Compound, Symmetry, Case, Theory, Result
orthorhombic CoNiGeSi(0 1 0) surface, "Pmc21, no. 26", film 17.5 angstroms in thickness, r²SCAN, density of states within about 0.2 eV of the Fermi energy 0.322 states/eV per atom
GaP, P3m1, "Pb substituting for Ga, 1 in 18", PBE0, calculated E_gap (HOMO-LUMO) 0.961 eV; highest spin moment of any atom 0.087 Bohr magnetons